First-principles data

Within r²SCAN+rVV10 with HSE06 band edges, P6422 TaSi2(10-10) on Fm-3m CaF2(110) (remark: this method failed a lab check: a barrier's change between two metals on one substrate) is found to have an n-type Schottky barrier height of 2.57 eV and a p-type Schottky barrier height of 6.92 eV. Within r²SCAN+rVV10 with HSE06 band edges, 1L WSi2N4 on a Re(0001) electrode (remark: this method failed a lab check: a barrier's change between two contacts, against spectra) is found to have an n-type Schottky barrier height of 0.898 eV and a p-type Schottky barrier height of 1.80 eV. Within r²SCAN+rVV10 with HSE06 band edges, R-3m Bi(0001) on top of P-3m1 Mg3Sb2(0001) (remark: this method failed a lab check: a barrier's change between two metals on one substrate) is found to have an n-type Schottky barrier height of 0.664 eV and a p-type Schottky barrier height of -0.146 eV. Pm-3m AuZn(110) on top of Fm-3m LiI(100) was studied in r²SCAN+rVV10 with HSE06 band edges (remark: this method failed a lab check: a barrier's change between two metals on one substrate), where its n-type Schottky barrier height equals 3.15 eV and its p-type Schottky barrier height equals 1.81 eV. Within r²SCAN+rVV10 with HSE06 band edges, I-4 Ni3P(110) on top of F-43m AgI(100) (remark: this method failed a lab check: a barrier's change between two metals on one substrate) is found to have an n-type Schottky barrier height of 1.26 eV and a p-type Schottky barrier height of 1.02 eV. Within r²SCAN+rVV10 with HSE06 band edges, Fm-3m Co(110) on top of F-43m CuI(110) (remark: this method failed a lab check: a barrier's change between two metals on one substrate) is found to have an n-type Schottky barrier height of 1.19 eV and a p-type Schottky barrier height of 1.37 eV. Within r²SCAN+rVV10 with HSE06 band edges, R-3m Bi(01-12) on C2/c Ta2O5(100) (remark: this method failed a lab check: a barrier's change between two metals on one substrate) is found to have an n-type Schottky barrier height of 0.305 eV and a p-type Schottky barrier height of 4.38 eV. Within r²SCAN with HSE06 band edges, Ir on Si(001) is found to have an n-type Schottky barrier height of 0.618 eV and a p-type Schottky barrier height of 0.501 eV. In the lab, Ir on Si shows a Schottky barrier for electrons of 0.77 eV (300 K, n-type, highest reported value) and a Schottky barrier for holes of 0.25 eV ((001) face, laterally homogeneous, image-force corrected, I/V). Within r²SCAN+rVV10 with HSE06 band edges, P42/mnm RuO2(100) on top of I41/a CaWO4(001) (remark: this method failed a lab check: a barrier's change between two metals on one substrate) is found to have an n-type Schottky barrier height of 2.81 eV and a p-type Schottky barrier height of 2.77 eV. Fm-3m Pt(100) on top of Fm-3m SrS(100) was studied in r²SCAN+rVV10 with HSE06 band edges (remark: this method failed a lab check: a barrier's change between two metals on one substrate), where its n-type Schottky barrier height equals 1.56 eV and its p-type Schottky barrier height equals 1.85 eV. Within r²SCAN+rVV10 with HSE06 band edges, Pm-3m TaIr3(100) on top of Fm-3m BaTe(100) (remark: this method failed a lab check: a barrier's change between two metals on one substrate) is found to have an n-type Schottky barrier height of 0.467 eV and a p-type Schottky barrier height of 1.58 eV. Within r²SCAN+rVV10 with HSE06 band edges, P6422 TaSi2(10-10) on top of Fddd InOF(011) (remark: this method failed a lab check: a barrier's change between two metals on one substrate) is found to have an n-type Schottky barrier height of -0.0797 eV and a p-type Schottky barrier height of 3.22 eV. I4/mmm In(110) on top of Fm-3m CaTe(100) was studied in r²SCAN+rVV10 with HSE06 band edges (remark: this method failed a lab check: a barrier's change between two metals on one substrate), where its n-type Schottky barrier height equals 0.958 eV and its p-type Schottky barrier height equals 1.07 eV. Within r²SCAN+rVV10 with HSE06 band edges, P-3m1 TiTe2(0001) on top of Fm-3m BaS(100) (remark: this method failed a lab check: a barrier's change between two metals on one substrate) is found to have an n-type Schottky barrier height of 2.37 eV and a p-type Schottky barrier height of 0.696 eV. Within r²SCAN+rVV10 with HSE06 band edges, the Al2O3(100) (β-gallia type)/Cr(110) interface is found to have an n-type Schottky barrier height of 2.36 eV. Pm-3m VTc(100) on top of R-3m CuCrO2(1-102) was studied in r²SCAN+rVV10 with HSE06 band edges (remark: this method failed a lab check: a barrier's change between two metals on one substrate), where its n-type Schottky barrier height equals 0.946 eV and its p-type Schottky barrier height equals 2.31 eV. P63/mmc Zn(0001) on top of P-3m1 CaI2(0001) was studied in r²SCAN+rVV10 with HSE06 band edges (remark: this method failed a lab check: a barrier's change between two metals on one substrate), where its n-type Schottky barrier height equals 1.28 eV and its p-type Schottky barrier height equals 3.00 eV. the In2O3(0001) (corundum type)/Ir(111) interface was studied in r²SCAN+rVV10 with HSE06 band edges, where its n-type Schottky barrier height equals 0.348 eV. Within r²SCAN+rVV10 with HSE06 band edges, P63/mmc Co(0001) on P63mc ZnO(0001)A (remark: this method failed a lab check: a barrier's change between two metals on one substrate) is found to have an n-type Schottky barrier height of 0.592 eV and a p-type Schottky barrier height of 1.93 eV. Within r²SCAN+rVV10 with HSE06 band edges, P42/mnm RuO2(100) on F-43m AlSb(110) (remark: this method failed a lab check: a barrier's change between two metals on one substrate) is found to have an n-type Schottky barrier height of 0.972 eV and a p-type Schottky barrier height of 0.582 eV. Within r²SCAN with HSE06 band edges, the LaSi2/InGaP2(110) interface (remark: this method failed a lab check: a barrier's change between two contacts on one III–V crystal; this method failed a lab check: a barrier's change between two nitrides or other such compounds on Si or Ge) is found to have an n-type Schottky barrier height of 0.778 eV and a p-type Schottky barrier height of 0.956 eV. Pbam Ru5Si3(110) on P-3m1 Mg3Sb2(0001) was studied in r²SCAN+rVV10 with HSE06 band edges (remark: this method failed a lab check: a barrier's change between two metals on one substrate), where its n-type Schottky barrier height equals 0.0870 eV and its p-type Schottky barrier height equals 0.431 eV. P63/mmc Co(10-11) on top of P42/mnm ZnF2(100) was studied in r²SCAN+rVV10 with HSE06 band edges (remark: this method failed a lab check: a barrier's change between two metals on one substrate), where its n-type Schottky barrier height equals 2.07 eV and its p-type Schottky barrier height equals 4.08 eV. the Y/SiGe(110) interface was studied in r²SCAN with HSE06 band edges, where its n-type Schottky barrier height equals 0.508 eV and its p-type Schottky barrier height equals 0.527 eV. Within r²SCAN with HSE06 band edges, the WSi2/InGaAs2(110) interface (remark: this method failed a lab check: a barrier's change between two contacts on one III–V crystal; this method failed a lab check: a barrier's change between two nitrides or other such compounds on Si or Ge) is found to have an n-type Schottky barrier height of -0.157 eV and a p-type Schottky barrier height of 0.676 eV. Within r²SCAN+rVV10 with HSE06 band edges, Pm-3m TiRu(110) on Pm-3m BaZrO3(100), fit 3 (remark: this method failed a lab check: a barrier's change between two metals on one substrate) is found to have an n-type Schottky barrier height of 1.21 eV and a p-type Schottky barrier height of 3.47 eV. Within r²SCAN+rVV10 with HSE06 band edges, Fm-3m Al(111) on top of P42/mnm MgF2(100) (remark: this method failed a lab check: a barrier's change between two metals on one substrate) is found to have an n-type Schottky barrier height of 2.13 eV and a p-type Schottky barrier height of 7.50 eV. Within r²SCAN+rVV10 with HSE06 band edges, monolayer WSe2 on Ru(10-11) (remark: this method failed a lab check: a barrier's change between two contacts, against spectra) is found to have an n-type Schottky barrier height of 0.887 eV and a p-type Schottky barrier height of 0.863 eV. Within r²SCAN+rVV10 with HSE06 band edges, P-31m Ta2N(0001) on top of P63/m LaBr3(10-10) (remark: this method failed a lab check: a barrier's change between two metals on one substrate) is found to have an n-type Schottky barrier height of 1.53 eV and a p-type Schottky barrier height of 2.87 eV. R-3c Ni3C(01-12) on top of P42/mnm GeO2(110), fit 2 was studied in r²SCAN+rVV10 with HSE06 band edges (remark: this method failed a lab check: a barrier's change between two metals on one substrate), where its n-type Schottky barrier height equals 0.536 eV and its p-type Schottky barrier height equals 3.21 eV. Within r²SCAN+rVV10 with HSE06 band edges, Cmcm Y3Ge4(001) on top of P63mc AlN(10-10), fit 2 (remark: this method failed a lab check: a barrier's change between two metals on one substrate) is found to have an n-type Schottky barrier height of 2.56 eV and a p-type Schottky barrier height of 3.08 eV. 1L phosphorene on a TiN(110) electrode was studied in r²SCAN+rVV10 with HSE06 band edges (remark: the sheet didn't stay whole; this method failed a lab check: a barrier's change between two contacts, against spectra), where its n-type Schottky barrier height equals 0.434 eV and its p-type Schottky barrier height equals 1.08 eV.